Relaxed structures from a DFT study of these cases:
- perovskite SrTiO3 with 2 Pb for Sr in 8 formula units; one quasi-random cell, stress-free
- perovskite PbTiO3; stress-free

They can include metastable forms, forms that only their symmetry keeps from distorting, and reference structures, such as a clean host or a free molecule. Many lattices were held, and may come from another functional. Learned potentials proposed many of the starting structures, and made any amorphous part.

A crystal, started in the perovskite structure (PbSr3Ti4O12), relaxed in PBEsol with the lattice free:
{"group": "Pm", "cell": {"a": 7.823, "b": 7.764, "c": 7.845, "beta": 90.07}, "sites": [["O", "1a", 0.2409, 0, 0.7307], ["O", "1a", 0.2745, 0, 0.2573], ["O", "1a", 0.7284, 0, 0.2342], ["O", "1a", 0.761, 0, 0.7543], ["O", "1b", 0.2309, 0.5, 0.2344], ["O", "1b", 0.2615, 0.5, 0.7493], ["O", "1b", 0.7426, 0.5, 0.7274], ["O", "1b", 0.7757, 0.5, 0.2576], ["O", "2c", 0.0004, 0.2557, 0.7385], ["O", "2c", 0.0006, 0.2255, 0.2499], ["O", "2c", 0.2493, 0.2332, 0.9949], ["O", "2c", 0.2522, 0.2608, 0.4942], ["O", "2c", 0.5005, 0.236, 0.744], ["O", "2c", 0.5007, 0.2713, 0.2452], ["O", "2c", 0.7471, 0.2377, 0.4945], ["O", "2c", 0.7549, 0.2563, 0.9953], ["Pb", "1b", 0.4795, 0.5, 0.0119], ["Pb", "1b", 0.9818, 0.5, 0.0107], ["Sr", "1a", 0.4919, 0, 0.0015], ["Sr", "1a", 0.4927, 0, 0.5064], ["Sr", "1a", 0.9894, 0, 0.0013], ["Sr", "1a", 0.9914, 0, 0.508], ["Sr", "1b", 0.4917, 0.5, 0.5067], ["Sr", "1b", 0.9943, 0.5, 0.5073], ["Ti", "2c", 0.2393, 0.2471, 0.2573], ["Ti", "2c", 0.2393, 0.2495, 0.7559], ["Ti", "2c", 0.7392, 0.2505, 0.7554], ["Ti", "2c", 0.7403, 0.2486, 0.2573]]}

A crystal, started in the perovskite structure (PbSr3Ti4O12), relaxed in r2SCAN+rVV10 with the lattice free:
{"group": "Pm", "cell": {"a": 7.82, "b": 7.788, "c": 7.857, "beta": 90.09}, "sites": [["O", "1a", 0.2508, 0, 0.7396], ["O", "1a", 0.2666, 0, 0.2537], ["O", "1a", 0.7435, 0, 0.233], ["O", "1a", 0.7597, 0, 0.7586], ["O", "1b", 0.2469, 0.5, 0.2415], ["O", "1b", 0.2635, 0.5, 0.7563], ["O", "1b", 0.7444, 0.5, 0.7355], ["O", "1b", 0.7611, 0.5, 0.2621], ["O", "2c", 0.0035, 0.2463, 0.2446], ["O", "2c", 0.0036, 0.2625, 0.7481], ["O", "2c", 0.2551, 0.261, 0.4984], ["O", "2c", 0.2585, 0.2465, 0.9985], ["O", "2c", 0.5039, 0.2589, 0.2509], ["O", "2c", 0.5039, 0.2424, 0.7478], ["O", "2c", 0.7491, 0.2655, 0.9987], ["O", "2c", 0.7521, 0.2391, 0.4985], ["Pb", "1a", 0.9929, 0, 0.5252], ["Pb", "1a", 0.9938, 0, 0.0239], ["Sr", "1a", 0.4962, 0, 0.0072], ["Sr", "1a", 0.4966, 0, 0.5087], ["Sr", "1b", 0.4958, 0.5, 0.0089], ["Sr", "1b", 0.4971, 0.5, 0.5082], ["Sr", "1b", 0.9991, 0.5, 0.5081], ["Sr", "1b", 0.9996, 0.5, 0.0095], ["Ti", "2c", 0.247, 0.2506, 0.7618], ["Ti", "2c", 0.2473, 0.2502, 0.2619], ["Ti", "2c", 0.7452, 0.2522, 0.7618], ["Ti", "2c", 0.7453, 0.2512, 0.2612]]}

A crystal, started in the perovskite structure (PbSr3Ti4O12), relaxed in LDA with the lattice free:
{"group": "Pm", "cell": {"a": 7.727, "b": 7.701, "c": 7.768, "beta": 90.08}, "sites": [["O", "1a", 0.2238, 0, 0.2594], ["O", "1a", 0.2623, 0, 0.7275], ["O", "1a", 0.7372, 0, 0.7499], ["O", "1a", 0.7751, 0, 0.2367], ["O", "1b", 0.2373, 0.5, 0.756], ["O", "1b", 0.2768, 0.5, 0.2349], ["O", "1b", 0.7239, 0.5, 0.258], ["O", "1b", 0.7641, 0.5, 0.7323], ["O", "2c", 0.0013, 0.2779, 0.2503], ["O", "2c", 0.0015, 0.241, 0.7393], ["O", "2c", 0.2474, 0.243, 0.9965], ["O", "2c", 0.2541, 0.2633, 0.4957], ["O", "2c", 0.5012, 0.2253, 0.2459], ["O", "2c", 0.5014, 0.2673, 0.7446], ["O", "2c", 0.7492, 0.2397, 0.4955], ["O", "2c", 0.7524, 0.2666, 0.9963], ["Pb", "1a", 0.0132, 0, 0.0084], ["Pb", "1a", 0.5136, 0, 0.0099], ["Sr", "1a", 0.0037, 0, 0.5062], ["Sr", "1a", 0.5067, 0, 0.5045], ["Sr", "1b", 0.0067, 0.5, 0.5069], ["Sr", "1b", 0.0083, 0.5, 0.0001], ["Sr", "1b", 0.5057, 0.5, 0.5051], ["Sr", "1b", 0.5066, 0.5, 0], ["Ti", "2c", 0.2569, 0.2516, 0.256], ["Ti", "2c", 0.2581, 0.2496, 0.7537], ["Ti", "2c", 0.7578, 0.2505, 0.7545], ["Ti", "2c", 0.7582, 0.2526, 0.2557]]}
